PBEsol run on monoclinic Co4B3 [C2/c], -1.5% strain applied along the [010] axis finished: electronic density of states near the Fermi level (within about 0.4 eV) = 0.922 states/eV per atom, DOS spin polarization near EF = -20.19 %, maximum spin magnetic moment on a single atom = 0.287 Bohr magnetons, strain energy = 1.701 meV/atom, longitudinal stress in uniaxial tension (+) or compression (−) = -4.418 GPa
PBEsol run on tetragonal NbHf3O8 [I-42m], -1.5% strain applied along the [001] axis (remark: doubtful: the average over energy may be far from the value at the Fermi level itself, and can even change the other way) finished: electronic density of states near the Fermi level (within about 0.4 eV) = 0.338 states/eV per atom
LDA run on selenospinel Rh2CuSe4 finished: electronic density of states near the Fermi level (within about 0.4 eV) = 0.452 states/eV per atom
PBEsol run on tetragonal V5B2Si [I4/mcm], +2% strain applied along the [001] axis finished: electronic density of states near the Fermi level (within about 0.4 eV) = 0.473 states/eV per atom, strain energy = 4.917 meV/atom, longitudinal stress in uniaxial tension (+) or compression (−) = 7.202 GPa
PBEsol run on hexagonal Co6ZrGe6 [P6/mmm], -1.5% biaxial strain parallel to (0001) finished: electronic density of states near the Fermi level (within about 0.4 eV) = 0.755 states/eV per atom
LDA (VWN) run on trigonal Ti4HfSe10 [P-3m1] finished: electronic density of states near the Fermi level (within about 0.4 eV) = 0.316 states/eV per atom
PBEsol run on monoclinic Sn2TiZrS8 [P2/m] finished: electronic density of states near the Fermi level (within about 0.4 eV) = 0.164 states/eV per atom
vdW-DF2 run on monoclinic Sn3TiSe8 [P2/m], +1.5% biaxial strain parallel to (100) (remark: doubtful: it relaxed to a cell whose proportions differ from the given one's by over 8%) finished: electronic density of states near the Fermi level (within about 0.4 eV) = 0.660 states/eV per atom, strain energy = 2.459 meV/atom, ⟨σ∥⟩ (tension positive) = 0.894 GPa
PBE run on rhombohedral V3Ta4C7 [R-3m], applied [1-100]–[0001] shear of +4.5% finished: electronic density of states near the Fermi level (within about 0.4 eV) = 0.459 states/eV per atom, strain energy = 14.91 meV/atom, shearing stress (τ) = 10.10 GPa
SCAN run on cubic GaFe3B [Pm-3m], antiferromagnetic order between adjacent (111) planes finished: electronic density of states near the Fermi level (within about 0.4 eV) = 0.494 states/eV per atom, maximum spin magnetic moment on a single atom = 2.334 Bohr magnetons
LDA run on trigonal Ge5S3Se7 [P3m1] finished: electronic density of states near the Fermi level (within about 0.4 eV) = 0.304 states/eV per atom
PW91 run on monoclinic CuCoTe4 [P21/c], +1.5% biaxial strain parallel to (001) finished: electronic density of states near the Fermi level (within about 0.4 eV) = 0.461 states/eV per atom, strain energy = 4.120 meV/atom, ⟨σ∥⟩ (tension positive) = 1.869 GPa
PBE run on delta-MoN [P63mc], -0.5% biaxial strain in the (0001) plane finished: electronic density of states near the Fermi level (within about 0.4 eV) = 0.410 states/eV per atom, strain energy = 1.087 meV/atom, ⟨σ∥⟩ (tension positive) = -3.052 GPa
LDA run on cubic In4Mn [Im-3m] finished: electronic density of states near the Fermi level (within about 0.4 eV) = 0.373 states/eV per atom, maximum spin magnetic moment on a single atom = 1.511 Bohr magnetons
PBE run on hexagonal SnTa3S6 [P63/mcm] finished: electronic density of states near the Fermi level (within about 0.4 eV) = 0.253 states/eV per atom
PBEsol run on MgCu2O3 [Pmmn], +3% biaxial strain in the (001) plane finished: electronic density of states near the Fermi level (within about 0.4 eV) = 0.370 states/eV per atom, strain energy = 13.46 meV/atom, ⟨σ∥⟩ (tension positive) = 7.365 GPa
PBE run on CoNi3Si8 [Pmmm], at 10 GPa (remark: doubtful) finished: electronic density of states near the Fermi level (within about 0.4 eV) = 0.154 states/eV per atom
PBEsol run on orthorhombic NiCo5Fe6 [Pmmm], applied [010]–[100] shear of +1.5% finished: electronic density of states near the Fermi level (within about 0.4 eV) = 0.901 states/eV per atom, DOS spin polarization near EF = -63.66 %, maximum spin magnetic moment on a single atom = 2.708 Bohr magnetons, strain energy = 1.162 meV/atom, shearing stress (τ) = 2.196 GPa
PBEsol run on monoclinic IrCS4 [P21/c], +0.75% strain applied along the [100] axis finished: electronic density of states near the Fermi level (within about 0.4 eV) = 0.138 states/eV per atom, strain energy = 0.359 meV/atom, longitudinal stress in uniaxial tension (+) or compression (−) = 0.983 GPa
optB88-vdW run on hexagonal Ni12Lu2P7 [P-6] finished: electronic density of states near the Fermi level (within about 0.4 eV) = 0.504 states/eV per atom
PBE run on trigonal Al6N5P [P3m1] finished: electronic density of states near the Fermi level (within about 0.4 eV) = 0.072 states/eV per atom
PBE+D3(BJ) run on tetragonal Te [P4/mmm] finished: electronic density of states near the Fermi level (within about 0.4 eV) = 0.578 states/eV per atom
LDA run on tetragonal VO2 [I4/m], at 5 GPa (remark: doubtful: the average over energy may be far from the value at the Fermi level itself, and can even change the other way) finished: electronic density of states near the Fermi level (within about 0.4 eV) = 0.483 states/eV per atom, DOS spin polarization near EF = 78.86 %
PBEsol run on Ti4V3N7 [C2/m], -1% uniaxial strain along [100] finished: electronic density of states near the Fermi level (within about 0.4 eV) = 0.477 states/eV per atom, strain energy = 1.170 meV/atom, longitudinal stress in uniaxial tension (+) or compression (−) = -4.131 GPa